compound  space group  functional  formation energy [eV/atom]
TiTaZn2  P4mm  r2SCAN meta-GGA  -0.11